Crystal	Space group	Functional	Remark	Calculated band gap in the presence of spin-orbit coupling [eV]
CaZn$_2$BiSb	P3m1	hybrid DFT (HSE06)	-	0.00
tin monophosphide	P4/mmm	hybrid DFT (HSE06)	-	0.00
LaIrZn$_2$	R3m	DFT (r2SCAN)	-	0.00
Rb$_2$Pd$_2$Hg	R$\bar{3}$m	r2SCAN+rVV10	-	0.00
ordered K$_{1.5}$Na$_{0.5}$MgPb	Pm	hybrid DFT (HSE06)	-	0.00
TiTaC	P3m1	DFT (r2SCAN)	-	0.00
NiPt2Si2	P-1	DFT (r2SCAN)	-	0.00
ordered YTe$_{0.5}$Se$_{0.125}$S$_{0.375}$	R$\bar{3}$m	r2SCAN+rVV10	-	0.00
Mn$_2$Pd$_9$Bi	P4/mmm	DFT (r2SCAN)	-	0.00
ordered Sr$_{0.875}$Ca$_{0.125}$TiO$_3$	Pm$\bar{3}$m	hybrid DFT (HSE06)	-	3.33
V$_4$PtGa	Cmc2$_1$	DFT (r2SCAN)	-	0.00
CsK3Au4	R-3m	hybrid DFT (HSE06)	HSE06's gap comes out well under the semilocal one, so its electrons may have settled in another state	0.00